First-principles data

Formula, System, Functional, Remark, Result
a-Al₂O₃ (7.2 OH/nm²), "GeH4 adsorbed, surface cell area 1.11 nm²", transition-state theory on r2SCAN+rVV10, not checked against measurements; includes a surface proton's move; one patch of a glass that a learned potential made; the slab has a lower form, "Arrhenius activation energy of molecular desorption at 250 °C 0.30 eV; lg(A/s⁻¹) for desorption of the undissociated molecule, T = 250 °C 14.5; log10 of the rate coefficient for molecular desorption in s⁻¹ at 150 °C 10.9; log10 of the rate coefficient for molecular desorption in s⁻¹ at 250 °C 11.6; log10 of the rate coefficient for molecular desorption in s⁻¹ at 350 °C 12.1; log10 of the rate coefficient for molecular desorption in s⁻¹ at 450 °C 12.4"
clean (110) facet of W, "HfI4 adsorbed on a full inhibitor layer of ethanol (bound by EtOH → C2H5O* + ½ H2; 6.7 per nm²), surface cell area 1.48 nm²", transition-state theory on r2SCAN+rVV10, not checked against measurements; with estimated vibrations, "Arrhenius activation energy of molecular desorption at 250 °C 0.50 eV; lg(A/s⁻¹) for desorption of the undissociated molecule, T = 250 °C 17.8; log10 of the rate coefficient for molecular desorption in s⁻¹ at 150 °C 11.8; log10 of the rate coefficient for molecular desorption in s⁻¹ at 250 °C 13.0"
amorphous Si3N4 with 4.3 NH2 and 4.3 NH per nm², "tris(cyclopentadienyl)lanthanum adsorbed, 1.16 nm² cell", transition-state theory on ωB97M-V//r2SCAN+rVV10, not checked against measurements; one patch of a glass that a learned potential made; the slab has a lower form, Arrhenius activation energy of molecular desorption at 250 °C 1.57 eV; log10 of the rate coefficient for molecular desorption in s⁻¹ at 150 °C 0.1; log10 of the rate coefficient for molecular desorption in s⁻¹ at 250 °C 3.7; log10 of the rate coefficient for molecular desorption in s⁻¹ at 350 °C 6.1; log10 of the rate coefficient for molecular desorption in s⁻¹ at 450 °C 7.8
clean (0001) facet of Ru, "trichloro(cyclopentadienyl)hafnium adsorbed on a full inhibitor layer of bis(dimethylamino)dimethylsilane (bound by SiMe2(NMe2)2 → SiC6H17N2* + ½ H2; 1.9 per nm²), less one molecule per cell,, surface cell area 1.57 nm²", transition-state theory on rev-vdW-DF2//r2SCAN+rVV10, not checked against measurements; with estimated vibrations, Arrhenius activation energy of molecular desorption at 250 °C 1.94 eV; log10 of the rate coefficient for molecular desorption in s⁻¹ at 150 °C -4.0; log10 of the rate coefficient for molecular desorption in s⁻¹ at 250 °C 0.4; log10 of the rate coefficient for molecular desorption in s⁻¹ at 350 °C 3.4
bare Cu(111), "MoO2Cl2 adsorbed on a full inhibitor layer of acetylacetone (enol) (bound by Hacac → C5H7O2* + ½ H2; 2.7 per nm²), 1.48 nm² cell", transition-state theory on optB88-vdW//r2SCAN+rVV10, "not checked against measurements; the adsorbed precursor is ionized, so this holds only at about one per cell; with estimated vibrations", Arrhenius activation energy of molecular desorption at 400 °C 0.58 eV; log10 of the rate coefficient for molecular desorption in s⁻¹ at 250 °C 10.9; log10 of the rate coefficient for molecular desorption in s⁻¹ at 400 °C 12.1; log10 of the rate coefficient for molecular desorption in s⁻¹ at 550 °C 12.9
a-SiO₂ (4.1 OH/nm²), "RuO4 adsorbed on a full inhibitor layer of pivalic acid (bound by tBuCOOH + OH* → C5H9O2* + H2O; 2.8 per nm²), surface cell area 1.45 nm²", transition-state theory on rev-vdW-DF2//r2SCAN+rVV10, not checked against measurements; one patch of a glass that a learned potential made; the slab has a lower form; with estimated vibrations, Arrhenius activation energy of molecular desorption at 250 °C 0.34 eV; log10 of the rate coefficient for molecular desorption in s⁻¹ at 150 °C 11.3; log10 of the rate coefficient for molecular desorption in s⁻¹ at 250 °C 12.1; log10 of the rate coefficient for molecular desorption in s⁻¹ at 350 °C 12.6
amorphous TiO2 with 4.1 OH per nm², "tricarbonyl(trimethylenemethane)ruthenium adsorbed on a full inhibitor layer of ethanol (bound by EtOH + OH* → C2H5O* + H2O; 4.1 per nm²), less one molecule per cell,, 1.46 nm² cell", transition-state theory on HSE06-D3(BJ)//r2SCAN+rVV10, not checked against measurements; one patch of a glass that a learned potential made; with estimated vibrations, Arrhenius activation energy of molecular desorption at 250 °C 0.63 eV; log10 of the rate coefficient for molecular desorption in s⁻¹ at 150 °C 10.0; log10 of the rate coefficient for molecular desorption in s⁻¹ at 250 °C 11.4; log10 of the rate coefficient for molecular desorption in s⁻¹ at 350 °C 12.4
clean (110) facet of Mo, "MoO2Cl2 adsorbed on a full inhibitor layer of butylphosphonic acid (bound by BuPO3H2 → PC4H10O3* + ½ H2; 5.9 per nm²), less one molecule per cell,, surface cell area 1.54 nm²", transition-state theory on r2SCAN+rVV10, "not checked against measurements; the adsorbed precursor has a lower state, perhaps behind a barrier; the adsorbed precursor is ionized, so this holds only at about one per cell; the reference layer relaxed to a lower form; with estimated vibrations", "Arrhenius activation energy of molecular desorption at 400 °C 1.03 eV; lg(A/s⁻¹) for desorption of the undissociated molecule, T = 400 °C 16.4; log10 of the rate coefficient for molecular desorption in s⁻¹ at 250 °C 6.5; log10 of the rate coefficient for molecular desorption in s⁻¹ at 400 °C 8.8; log10 of the rate coefficient for molecular desorption in s⁻¹ at 550 °C 10.1"
"Si₀.₅Ge₀.₅(100)-p(2×2) (bare surface, buckled dimers)", "SiH2Cl2 adsorbed, surface cell area 1.22 nm²", transition-state theory on optB88-vdW//r2SCAN+rVV10, "not checked against measurements; a lower, reacted state exists; one random arrangement of the alloy", Arrhenius activation energy of molecular desorption at 250 °C 0.41 eV; log10 of the rate coefficient for molecular desorption in s⁻¹ at 150 °C 10.8; log10 of the rate coefficient for molecular desorption in s⁻¹ at 250 °C 11.8; log10 of the rate coefficient for molecular desorption in s⁻¹ at 350 °C 12.4; log10 of the rate coefficient for molecular desorption in s⁻¹ at 450 °C 12.8
amorphous HfO2 with 6.7 OH per nm², "MoO2Cl2 adsorbed on a full inhibitor layer of butanethiol (bound by BuSH + OH* → C4H9S* + H2O; 3.3 per nm²), 1.19 nm² cell", transition-state theory on HSE06-D3(BJ)//r2SCAN+rVV10, not checked against measurements; one patch of a glass that a learned potential made; with estimated vibrations, Arrhenius activation energy of molecular desorption at 400 °C 1.34 eV; log10 of the rate coefficient for molecular desorption in s⁻¹ at 250 °C 5.0; log10 of the rate coefficient for molecular desorption in s⁻¹ at 400 °C 7.9; log10 of the rate coefficient for molecular desorption in s⁻¹ at 550 °C 9.7
amorphous MoO3 with 4.1 OH per nm² (a model of molybdenum's native oxide), "tetrakis(dimethylamido)hafnium adsorbed on a full inhibitor layer of acetic acid (bound by AcOH + OH* → C2H3O2* + H2O; 4.1 per nm²), less one molecule per cell,, 1.46 nm² cell", transition-state theory on optB88-vdW//r2SCAN+rVV10, not checked against measurements; a structure isn't fully relaxed; its electronic state is in doubt; one patch of a glass that a learned potential made; the reference layer relaxed to a lower form; with estimated vibrations, Arrhenius activation energy of molecular desorption at 250 °C 1.66 eV; log10 of the rate coefficient for molecular desorption in s⁻¹ at 150 °C 0.7; log10 of the rate coefficient for molecular desorption in s⁻¹ at 250 °C 4.5; log10 of the rate coefficient for molecular desorption in s⁻¹ at 350 °C 7.0
"TiN(111) ending in a complete oxygen layer at the would-be nitrogen sites, with every third O atom bonded to H", "butanethiol adsorbed, surface cell area 0.93 nm²", transition-state theory on rev-vdW-DF2//r2SCAN+rVV10, not checked against measurements, Arrhenius activation energy of molecular desorption at 250 °C 0.68 eV; log10 of the rate coefficient for molecular desorption in s⁻¹ at 150 °C 9.5; log10 of the rate coefficient for molecular desorption in s⁻¹ at 250 °C 11.1; log10 of the rate coefficient for molecular desorption in s⁻¹ at 350 °C 12.1; log10 of the rate coefficient for molecular desorption in s⁻¹ at 450 °C 12.8
a-Ta₂O₅ (4.7 OH/nm²), "tetrakis(dimethylamido)hafnium adsorbed on a full inhibitor layer of bis(dimethylamino)dimethylsilane (bound by SiMe2(NMe2)2 + H* → SiC4H12N* + C2H7N; 3.1 per nm²), less one molecule per cell,, surface cell area 1.27 nm²", transition-state theory on r2SCAN+rVV10, not checked against measurements; one patch of a glass that a learned potential made; the slab has a lower form; with estimated vibrations, "Arrhenius activation energy of molecular desorption at 250 °C 0.84 eV; lg(A/s⁻¹) for desorption of the undissociated molecule, T = 250 °C 19.1; log10 of the rate coefficient for molecular desorption in s⁻¹ at 150 °C 9.1; log10 of the rate coefficient for molecular desorption in s⁻¹ at 250 °C 11.0; log10 of the rate coefficient for molecular desorption in s⁻¹ at 350 °C 12.3"